ordered ZnSnAs0.5P1.5 (100) [#5] | r²SCAN | surface energy 0.8 J/m2